Calculated properties

monoclinic HfO2 (P2_1/c), Sn atom occupying a Hf lattice site next to a W atom occupying a Hf lattice site, charge +2, atom: Sn with 6 O at 2.01 to 2.16 Å, part of the defect by HSE06 ΔSCF on r²SCAN geometries (remark: such values missed their lab check, which had only other elements) => Sn 3d core-level binding energy shift relative to substitutional Sn on the Hf site in charge state 0 0.35 eV
the gas-phase dissociative electron attachment e⁻ + In(OH)(Me-amd)2 → In(Me-amd)2⁻ + OH, Me-amd: N,N'-dimethylacetamidinato by r²SCAN-D4//ωB97X-D3(BJ) (remark: not checked against measurements) => thermochemical threshold at 0 K 2.43 eV
2×1-reconstructed (100) face of silicon with each row consisting of identically oriented OH–Si–Si–H dimers, band of the C-C stretch of CH3 bonded to C (mixed with the N-C stretch of CH2 bonded to C and N; the lower in wavenumber of 2 such; one mode per cell) at the reacting site after the step O-H* + Hf(NEtMe)4 → O-Hf(NEtMe)3* + HNEtMe, lateral cell size 1.2 nm² by rev-vdW-DF2 (remark: the product may have lower forms) => ω_harm 868 cm⁻¹
Pd3Be (Cmcm) by PBEsol => a-axis lattice constant 2.827 Å, cell parameter along the b axis 9.6453 Å, c 7.5028 Å
Ru(CH2CHCHCH2)(CO)3 on the (0001) surface of ruthenium precovered with 7.5 NH species per nm², simulation cell of 1.59 nm² in the surface plane by RPBE//rev-vdW-DF2 (remark: the same calculation in rev-vdW-DF2 missed its lab check on clean surfaces; a ligand is bound by another atom than usual; the layer has a lower arrangement that the search missed) => adsorption energy E_ads (negative = bound) 0.16 eV
reaction NiCp(NO)* → Ni(Cp)* + NO* on Ni-terminated δ-Ni2Si(100) (axes b < a < c) precovered with 4.8 I per nm², simulation cell of 1.05 nm² in the surface plane by RPBE//rev-vdW-DF2 (remark: no saddle was found on the path; the reactant is unbound in this method, so this means little) => proposed-path barrier height above the adsorbed initial state 0.22 eV
V_N defect in the interface region of HfO2 on GaN(0001), 0.9 Å into GaN from interface 2, N-face GaN (000-1) / HfO2, mixed 3 Ga, 1 Hf coordination by HISS (remark: one site in one model; a metastable level in HSE06; the same calculation in HSE06 missed its lab check) => energy of the +1/0 transition level relative to the valence-band edge of GaN 3.35 eV, energy of the 0/-1 transition level relative to the valence-band edge of GaN 3.09 eV, energy of the -2/-3 transition level relative to the valence-band edge of GaN 3.84 eV
single Fe adatom at a type-A step edge (square microfacet) of Rh(111) by PBEsol => minimum Rh distance at the step's foot 2.41 Å, Bader charge at the foot of the step 0.52 e, size of the Hirshfeld local spin moment at the step foot 3.25 μB
surface reaction SiHCl3(a) → SiCl3(a) + H(a) on the Si termination of TaSi2(10-12) in the presence of 7.9 preadsorbed Si atoms per nm², simulation cell of 1.53 nm² in the surface plane by RPBE//rev-vdW-DF2 => reverse barrier referenced to the products adsorbed separately 1.10 eV, apparent activation energy relative to the gas-phase reactant 1.29 eV
4H-SiC (P6_3mc), vanadium atom occupying a Si lattice site next to interstitial C, 4H polytype, charge +1, spin 1, on the quasi-cubic site of Si, about C3v symmetry, nucleus: V with 5 C at 1.75 to 2.24 Å and 3 Si at 2.58 Å, part of the defect and with the most spin by PBEsol on HSE06 geometries (remark: not checked against measurements; the ground state is unsure) => ⁵¹V nuclear quadrupole coupling constant (NQCC) 7.73 MHz
Al,Gd-codoped polar orthorhombic (Pca2_1) HfO2 with Al on 6.25% and Gd on 6.25% of the cation sites and compensating vacancies on 3.12% of the O sites, σ = 0, single SQS configuration, Hf28Al2Gd2O62 by r²SCAN+rVV10 (remark: not checked against measurements; the polar phase is strongly distorted; 4f levels left out) => calculated Eg (counting any defect levels) 4.65 eV
amorphous InGaZnO4 cooled from the melt at 3 K/ps, nearest metal to an H on metal at an O vacancy holding one H (charge -1; with two electrons trapped on metals) by LAK on r²SCAN geometries (remark: such values missed their lab check; a learned potential made the glass; most sites may ionize in a larger cell; some sites include a lasting rearrangement of the glass; most sites are probably less stable than at charge +1) => magnitude of the ⁷¹Ga quadrupole coupling constant C_Q, averaged over 7 sites where the metal is Ga 22.9 MHz, lowest gallium-71 quadrupolar coupling magnitude C_Q across 7 sites where the atom is gallium 12.2 MHz, highest gallium-71 quadrupolar coupling magnitude C_Q across 7 sites where the atom is gallium 31.1 MHz, site-to-site variation (1σ) in the magnitude of the ⁷¹Ga nuclear quadrupole coupling constant C_Q among 7 gallium sites 6.5 MHz
Ge(111) surface with each topmost Ge atom bonded to one H atom, etch step (*Ge)GeCl3 + H2O(g) → *GeH + GeCl3(OH)(g) (H2O breaking the last Ge-Ge back bond), periodic slab with a lateral area of 1.25 nm² by RPBE//r²SCAN+rVV10 (remark: r2SCAN+rVV10 missed its lab check on barriers) => E_act (adsorbed reactants → TS) 2.04 eV, ETS (relative to separated reactants) 2.07 eV, ΔE‡_rev (adsorbed products → TS) 1.64 eV, overall activation barrier including desorption (largest uphill energy difference from any state to a later one) 2.07 eV
amorphous In-Ga-Zn oxide (In:Ga:Zn = 5:1:3), O atom (bonded to 2 In and 2 Zn; 3.69 Å from the defect) at interstitial H (charge -1; as a hydroxyl; nearest metals Ga at 2.3 Å, Zn at 2.4 Å, In at 2.7 Å, Zn at 2.8 Å and In at 2.9 Å) by HSE06 on r²SCAN geometries (remark: such values missed their lab check; a learned potential made the glass; it may ionize in a larger cell; metals trap two of the electrons, and in HSE06 such forms are almost never as stable as charge +1; includes a lasting rearrangement of the glass) => ¹⁷O quadrupolar coupling constant C_Q 2.46 MHz
amorphous In-Ga-Zn-O (In:Ga:Zn = 1:1:2), O atom (bonded to 2 In and 2 Zn; 3.68 Å from the defect) at interstitial H (charge -1; as a hydroxyl; nearest metals Zn at 2.2 Å, In at 2.4 Å, Zn at 2.4 Å, Zn at 2.7 Å and Zn at 3.0 Å) by HSE06 on r²SCAN geometries (remark: such values missed their lab check; a learned potential made the glass; it may ionize in a larger cell; metals trap two of the electrons, and in HSE06 such forms are almost never as stable as charge +1) => ¹⁷O quadrupolar coupling constant C_Q -3.89 MHz
single N atom inserted into amorphous TaC, avg. over cells, w/o ZPE by PBEsol on rescaled r²SCAN geometries (remark: not checked against measurements; the glass itself settled at a site, which makes this unsure; a cell of the glass isn't fully settled; a most stable site has a host atom moved to another place, and a lower one may have been missed; a site's energy may be too low, if the glass itself settled; a learned potential made the glass) => E_sol (most stable site, per atom, vs. N2 gas) -2.07 eV